Calculations on trigonal In$_2$WO$_6$ [P321, trigonal] with r2SCAN meta-GGA yield a net magnetic moment μ of 0.00 μB per atom.
With r2SCAN meta-GGA, we obtain for half-Heusler HfCoBi an atomic volume of 19.4 Å³/atom.
Calculations on AlSi3C3 [P63/mcm] with r2SCAN meta-GGA yield an atomic volume of 11.1 Å³/atom.
Calculations on tetragonal Y$_5$Ni$_2$Bi [I4/mcm, tetragonal] with r2SCAN meta-GGA yield a shear modulus G of 22 GPa and an elastic modulus (E) of 60 GPa.
Calculations on hexagonal Ba$_3$MgTe$_2$S$_3$ [P$\bar{6}$2m, hexagonal] with r²SCAN+rVV10 yield an atomic volume of 30.2 Å³/atom.
Calculations on the (201) surface of L10 CoNi [P4/mmm] with r2SCAN meta-GGA yield a γ$_{surf}$ of 2.52 J/m^2.
With HSE06+D3, we obtain for rhombohedral AgBiTeSe [R3m, rhombohedral] a ΔE$_f$ of -0.26 eV per atom.
With r2SCAN meta-GGA, we obtain for rhombohedral Y$_3$RuO$_6$ [R$\bar{3}$, rhombohedral] (remark: without scattering by spins) an a-axis lattice thermal conductivity at room temperature (r2SCAN, phonon BTE) of 8.34 W/(m·K), a lattice thermal cond. κ$_{latt}$ ∥ b (T = 300 K, r2SCAN, Boltzmann eq.) of 8.34 W/(m·K), a lattice thermal conductivity along [001] at room temperature obtained by solving the BTE with r2SCAN force constants of 6.23 W/(m·K), a κ$_L$ (avg., isotopically pure, 300 K, r2SCAN-BTE) of 7.66 W/(m·K) and a largest eigenvalue of κ$_{lat}$ (r2SCAN, phonon BTE, T = 300 K) of 8.34 W/(m·K).
With r2SCAN meta-GGA, we obtain for the (001) surface of SmAc3Be4O10 [P1] a γ$_{surf}$ of 1.21 J/m^2.
With r²SCAN+rVV10, we obtain for tetragonal BaAcCoNiC$_4$ [P4$_1$, tetragonal] a net magnetic moment μ of 0.00 μB per atom.
Calculations on the (001) face of tetragonal K$_2$TiCdSi$_2$ [P$\bar{4}$m2, tetragonal] with r2SCAN meta-GGA yield an IP of 1.69 eV.
Calculations on tetragonal Sr$_4$GeSiB$_4$O$_{14}$ [P$\bar{4}$, tetragonal] with r2SCAN meta-GGA yield an optical permittivity ε$_{opt}$ of 3.05, a min ω$_{opt}$(Γ) of 105 1/cm and a highest Γ-point phonon frequency including LO–TO splitting of 1332 1/cm.